Simulation summary

HSE06 ΔSCF on r2SCAN geometries gives a Zn atom (with a share of the trapped electrons; neighbours O at 2.01, 2.01 and 2.06 Å; nearest metal Ga at 2.51 Å; 1.76 Å from the defect) at an O vacancy (charge 0; the missing O was bonded to 1 In, 2 Ga and 1 Zn; nearest metals Ga at 1.7 Å, Zn at 1.8 Å, In at 2.4 Å, Ga at 2.5 Å and Ga at 3.4 Å) in InGaZnO4 in a low-density amorphous state at 5.53 g/cm³ (remark: not checked against measurements; a learned potential made the glass) a core-level Zn 2p binding-energy shift (relative to its element's mean in the defect-free film) of -0.24 eV.